| Compound | Space group | Case | measured | Theory | Remark | Result |
|---|---|---|---|---|---|---|
| tetragonal Ag4 Se4 Ti1 | I-42m | - | - | DFT (LDA) | - | electron effective mass 1.21 m_e |
| rock salt SrS | Fm-3m | - | - | DFT-PBE | - | electron effective mass 0.42 m_e |
| cubic Ca1 In2 | Fd-3m | - | - | r2SCAN+rVV10 | doubtful: it includes the strain energy of another functional's geometry | formation energy -0.47 eV/atom |
| tetragonal Al2 As4 Ga1 Ti1 | P-4m2 | - | - | DFT-r2SCAN | doubtful | density of states within about 0.4 eV of the Fermi level 0.272 states/eV per atom; spin polarisation near the Fermi level 94.27 % |
| Bi2SeTe2 | - | sheet, two layers, turned 180°, Te over Te | - | DFT-r2SCAN | - | computed band gap 0.98 eV |
| orthorhombic ordered CaMgAsI0.5Br0.5 | Pmm2 | superlattice with a 2 + 2 repeat | - | DFT-PBEsol | - | formation energy -0.97 eV/atom |
| Pd | - | - | plasma energy = 5.67 eV (from infrared Drude fit, optical) | DFT-PBEsol | - | Drude plasma energy (mean over directions) 7.482 eV; resistivity times mean free path, ρλ (mean over directions) 4.038 10⁻¹⁶ Ω m² |
| trigonal Ga2 N1 P1 | P3m1 | - | - | DFT-PBE | - | formation energy -0.18 eV/atom |
| trigonal C1 Cr1 Hf1 N1 | P3m1 | - | - | DFT-PBEsol | not the ground state | magnetic moment 0.44 μB/atom |
| Mo1 Te2 | - | two-dimensional structure, 180°-twisted bilayer with Te in the hollow position | - | rev-vdW-DF2 | - | computed smallest direct gap 1.100 eV |
| trigonal Ge1 Mo1 Si1 Ti1 | P3m1 | superlattice with a 1 + 1 repeat | - | DFT-r2SCAN | - | density 6.561 g/cm³; mean distance to the nearest neighbour 2.569 Å; lattice constant a 3.030 Å; lattice constant c 7.782 Å; mean distance from Ge to its 12 nearest neighbours 2.849 Å; mean distance from Si to its 12 nearest neighbours 2.799 Å |
| monoclinic Ge1 Ni1 Pt1 Si1 | Pm | - | - | WC | - | computed band gap 0.00 eV |
| ZnCdHg2S4 | Pm | 3 + 3 superlattice | - | PW91 | - | hole mass (harmonic mean over directions) 0.183 m_e |
| Bi1 Sb1 Se1 Te2 | - | two-dimensional structure, bilayer, 0° twist, Te atop Te | - | PBE+D3 | doubtful | ionization potential 4.91 eV |
| tetragonal As1 Ca4 O1 P1 | P4/mmm | superlattice with a 2 + 2 repeat | - | MACE-MPA-0 (machine-learned potential) | - | volume 22.8 Å³/atom |
| orthorhombic Ag5 Cu1 In1 Sn1 | Pmm2 | superlattice with a 1 + 1 repeat | - | DFT-PBE | - | formation energy 0.00 eV/atom |